DFT results

With r²SCAN, we obtain for the Cu(Mg) defect in B1 magnesium oxide (zero net charge, N↑ − N↓ = 1) a Cu–O distance to the 2 nearest O neighbors of 2.04 angstrom, a stretching force constant between copper and each of its 2 nearest oxygen atoms of 3.3 eV/Å², a copper–oxygen separation for the 3rd to 6th closest neighbouring oxygen atoms of 2.16 angstrom and a spring constant for stretching between copper and the 3rd to 6th closest oxygen atoms of 1.5 eV/Å².